Sn2La (No. 65)
functional: DFT-r2SCAN
mean Bader basin volume (La): 24.1 Å³
mean Bader basin volume (Sn): 32.5 Å³

C18H15ClO4 (No. 4)
functional: r²SCAN+rVV10
mean Bader basin volume (C): 9.8 Å³
mean Bader basin volume (H): 6.5 Å³
mean Bader basin volume (O): 15.6 Å³
mean Bader basin volume (Cl): 31.7 Å³